First-principles data

HSEsol run on Sr₂FeNiO₆ in Fm3̄m, neutral point defect Fe_Ni, 40-atom host supercell (remark: doubtful) finished: total spin magnetic moment of the cell = 20 Bohr magnetons
DFT (LDA) run on cadmium stannate in Pbam, point defect P_O (5-fold site), substituted fraction x = 1/16 (remark: doubtful) finished: total spin magnetic moment of the cell = 0.498 Bohr magnetons, maximum atom-resolved spin moment = 0.171 Bohr magnetons
AM05 run on Mg3BN3 in P4/mmm, neutral B interstitial, 56-atom cell finished: total spin magnetic moment of the cell = 0.956 Bohr magnetons, maximum atom-resolved spin moment = 0.063 Bohr magnetons
DFT-PBEsol run on CrRhPt₁₄ in P4/mmm, neutral point defect V_Pt (site 1 of 5), 32-atom host supercell (remark: doubtful) finished: total spin magnetic moment of the cell = 2.569 Bohr magnetons
vdW-DF-cx run on delta-lithium aluminate, point defect Cd_Al, substituted fraction x = 1/10 finished: total spin magnetic moment of the cell = 1 Bohr magnetons, maximum atom-resolved spin moment = 0.214 Bohr magnetons
rMS-RPBEl run on copper(III) fluoride, neutral point defect V_F in a sheet, 32-atom host supercell finished: total spin magnetic moment of the cell = 15 Bohr magnetons, maximum atom-resolved spin moment = 1.127 Bohr magnetons
TASK run on Rb₂CdPb in Cmcm, point defect In_Pb, substituted fraction x = 1/8 finished: total spin magnetic moment of the cell = 1 Bohr magnetons
HSE06+D3(BJ) run on 2H-tungsten diselenide, point defect Li_W, substituted fraction x = 1/18 (remark: doubtful) finished: total spin magnetic moment of the cell = 1 Bohr magnetons
MGGAC run on RaIn₂P₂ in P6₃/mmc, point defect Cd_In, substituted fraction x = 1/12 (remark: doubtful: the moment doesn't fit the electron count, so bands are partly filled on this k-mesh) finished: total spin magnetic moment of the cell = 0.778 Bohr magnetons, maximum atom-resolved spin moment = 0.119 Bohr magnetons
rev-vdW-DF2 run on 2H-tin disulfide in P3̄m1, point defect N_S, substituted fraction x = 1/18 finished: total spin magnetic moment of the cell = 0.999 Bohr magnetons, maximum atom-resolved spin moment = 0.505 Bohr magnetons
DFT-PBEsol run on Sr2SnO4 in Pbam, In substituting for Sn, 1 in 4 finished: total spin magnetic moment of the cell = 1 Bohr magnetons, maximum atom-resolved spin moment = 0.142 Bohr magnetons
DFT-HSE06 run on K2PbSnAs2 in P3m1, neutral As-on-Sn antisite, 24-atom cell (remark: doubtful: the k-mesh, or the interpolation on it, may be too coarse) finished: total spin magnetic moment of the cell = 0.500 Bohr magnetons, maximum atom-resolved spin moment = 0.070 Bohr magnetons
PBEsol+D3(BJ) run on RbSe in P31m, Bi substituting for Se (site 2 of 2), 1 in 18 finished: total spin magnetic moment of the cell = 1 Bohr magnetons, maximum atom-resolved spin moment = 0.614 Bohr magnetons
r2SCAN+rVV10 run on scheelite-type lanthanum arsenate, point defect Sn_As, substituted fraction x = 1/4 finished: total spin magnetic moment of the cell = 1 Bohr magnetons, maximum atom-resolved spin moment = 0.155 Bohr magnetons
DFT-r2SCAN run on Mg₃Zn₅S₅Se₃ in P3m1, neutral point defect Fᵢ, 48-atom host supercell (remark: doubtful: the moment doesn't fit the electron count, so bands are partly filled on this k-mesh) finished: total spin magnetic moment of the cell = 0.708 Bohr magnetons, maximum atom-resolved spin moment = 0.147 Bohr magnetons
GAM run on barium nickelate in P6₃mc, point defect Rh_Ni, substituted fraction x = 1/6 finished: total spin magnetic moment of the cell = 1.002 Bohr magnetons, maximum atom-resolved spin moment = 0.631 Bohr magnetons
DFT-PBEsol run on Hf₃NbMn₈ in P3m1, vanadium incorporated on the Hf sublattice (next to 1 Hf, 12 Mn and 3 Nb), substituted fraction x = 1/9 (remark: doubtful) finished: total spin magnetic moment of the cell = 4.948 Bohr magnetons
DFT-r2SCAN run on indium germanate in Fd3̄m, point defect Ni_In, substituted fraction x = 1/8 finished: total spin magnetic moment of the cell = 3 Bohr magnetons, maximum atom-resolved spin moment = 1.906 Bohr magnetons
DFT-PBEsol run on H₂MnAsO₅ in C2/c, neutral point defect V_Mn, 36-atom host supercell (remark: not the ground state) finished: total spin magnetic moment of the cell = 9 Bohr magnetons, maximum atom-resolved spin moment = 2.481 Bohr magnetons
r2SCAN+rVV10 run on Mn₂CoAl in F4̄3m, point defect As_Co, substituted fraction x = 1/8 (remark: doubtful: the moment doesn't fit the electron count, so bands are partly filled on this k-mesh) finished: total spin magnetic moment of the cell = 69.26 Bohr magnetons, maximum atom-resolved spin moment = 3.885 Bohr magnetons
AM05 run on Li₂PdI₆, point defect Mg_Li in a sheet, substituted fraction x = 1/8 (remark: doubtful: a missing or small moment may come from starting with too little spin, or none) finished: total spin magnetic moment of the cell = 0.000 Bohr magnetons, maximum atom-resolved spin moment = 0.000 Bohr magnetons
DFT-r2SCAN run on inverse spinel nickel ferrite in Imma, point defect Cr_Ni, substituted fraction x = 1/4 finished: total spin magnetic moment of the cell = 48 Bohr magnetons, maximum atom-resolved spin moment = 4.005 Bohr magnetons
SCAN+rVV10 run on Al₂Se₅ in C2/m, neutral point defect V_Al, 42-atom host supercell (remark: doubtful: the moment doesn't fit the electron count, so bands are partly filled on this k-mesh) finished: total spin magnetic moment of the cell = 0.743 Bohr magnetons, maximum atom-resolved spin moment = 0.081 Bohr magnetons
HLE16 run on zinc tungstate in P2/c, point defect Si_W, substituted fraction x = 1/4 finished: total spin magnetic moment of the cell = 2.002 Bohr magnetons, maximum atom-resolved spin moment = 0.778 Bohr magnetons